{"formula": "zinc-blende AlAs", "sg": "F-43m", "case": "C on As's site next to a vacancy of As, charge +2, Cs symmetry", "xc": "r2SCAN", "remark": "the structure may be metastable in r2SCAN", "C–Al separation averaged over 3 neighbours of the defect's carbon atom (64-site supercell, single-k-point sampling) [angstrom]": 2.002, "net integrated spin magnetization [Bohr magnetons]": 0}
{"formula": "wurtzite AlN", "sg": "P63mc", "case": "C on N's site next to Ti on Al's site, charge -1, Cs symmetry", "xc": "HSE06 at r2SCAN's lattice", "⟨d(C–Al)⟩ over 3 Al neighbors of the defect C [angstrom]": 1.903}